Within transition-state theory on r2SCAN+rVV10, one HF molecule in amorphous SiCN:H with a hydrogen content of 39 at.% (simulation cell Si36N22C28H54) (remark: not checked against measurements; the glass is a bond-switching model; for the intact gas, which may also react with the glass; uncertain by an order of magnitude or more; a real film may be far more permeable; in some cells a lower path may be missing, or the barrier is only a lower bound for its path, or the top is approximate, as no saddle converged, or what the saddle joins is unconfirmed) is found to have a base-10 logarithm of the dilute-gas permeability P in mol/(m s Pa) at 200 °C, median across 5 cells of -12.3 and a base-10 logarithm of the dilute-gas permeability P in mol/(m s Pa) at 400 °C, median across 5 cells of -12.8.
MoO2Cl2 adsorbed on a full inhibitor layer of butanethiol (bound by BuSH → C4H9S* + H*; 5.1 per nm²) on pristine C54-TiSi2(001) (cell footprint 1.57 nm²) was studied in transition-state theory on optB88-vdW//r2SCAN+rVV10 (remark: not checked against measurements; the slab has a lower form; with estimated vibrations), where its Arrhenius E_a for molecular desorption at 400 °C equals 0.62 eV, its lg(k_des/s⁻¹), molecular desorption, T = 250 °C equals 10.4, its lg(k_des/s⁻¹), molecular desorption, T = 400 °C equals 11.8 and its lg(k_des/s⁻¹), molecular desorption, T = 550 °C equals 12.6.
The etch step (*N)2SiF2 + HF(g) → (*N)SiF3 + *NH (HF breaking the Si-N back bond; once the site has reacted with 1 HF) on amorphous Si3N4 with surface concentrations [F] = 4.3 nm⁻² and [NH] = 4.3 nm⁻² (fourfold-coordinated Si, initially 1.58/1.58 Å from its F neighbors and 1.72/1.74 Å from its N neighbors, 1.72 Å bond dissociates, 1.16 nm² simulation cell) was studied in HSE06-D3(BJ)//r2SCAN+rVV10 (remark: r2SCAN+rVV10 missed its lab check on barriers; its edge-sharing tetrahedra may be unusually reactive; one patch of a glass that a learned potential made; one site of one small amorphous model; the surface is metastable, as it has a lower form), where its activation energy from the adsorbed state equals 1.16 eV, its transition-state energy minus the sum of the isolated reactant energies equals 0.76 eV and its reverse barrier equals 1.69 eV.
Within ωB97M-V//ωB97X-D3(BJ), the gas-phase dissociation Hf(EtCp)(NMe2) → Hf(NMe2) + EtCp (remark: not checked against measurements; spin-contaminated) is found to have a bond dissociation energy (BDE) at 0 K of 4.16 eV.
the bimolecular gas-phase exchange MoF5 + AlH3 → MoHF4 + AlH2F was studied in r2SCAN-D4//ωB97X-D3(BJ) (remark: not checked against measurements), where its Δ_rH(298 K) equals -86.7 kJ mol⁻¹.
a single Al adatom at an A-type step on Al(111) with Mn in every other edge site was studied in transition-state theory on r2SCAN+rVV10 with PBEsol's prefactor (remark: this method missed its lab check on barriers; the search for paths was incomplete; the added element's arrangement is assumed; only a scale, as the barrier is under 3 kT), where its exchange rate per path for step descent at 25 °C equals 7.1e+11 s⁻¹, its exchange rate per path for step descent at 100 °C equals 9.2e+11 s⁻¹, its exchange rate per path for step descent at 250 °C equals 1.2e+12 s⁻¹ and its exchange rate per path for step descent at 400 °C equals 1.5e+12 s⁻¹.
The reaction O-H* + HfCp2Cl2 → O-Hf(C5H5)2Cl* + HCl (HfCp2Cl2 = dichlorobis(cyclopentadienyl)hafnium) on a-Ta2O5 with an OH site density of 4.7 sites/nm² (cell footprint 1.27 nm²) was studied in r2SCAN+rVV10 (remark: one patch of a glass that a learned potential made; the slab has a lower form), where its final-state (FS) bond length of the new Hf–O bond equals 2.00 angstrom.
A Zn atom (bonded to 4 O at 1.98 to 2.08 Å) in amorphous 1:3:6 indium-gallium-zinc oxide (sample 3, generated by quenching, no defect introduced) was studied in r2SCAN meta-GGA (remark: such values missed their lab check; a learned potential made the glass), where its ⁶⁷Zn NQCC (C_Q) equals -18.1 MHz and its EFG asymmetry parameter η equals 0.55.